## CrNbS₄ (space group Cmmm, no. 65), spins ferromagnetic
GGA-PBEsol results
net spin moment: 0.4 Bohr magnetons per atom

## GdNiSi₃ (space group P2/m, no. 10)
PBE+U results
net spin moment: 0.0 Bohr magnetons per atom

## PtCoNiAl (space group P4mm, no. 99)
GGA-PBE results
net spin moment: 0.3 Bohr magnetons per atom

## rhombohedral Cr₂Se₃, +1.2% biaxial strain in the (0001) plane
WC results
net spin moment: 1.2 Bohr magnetons per atom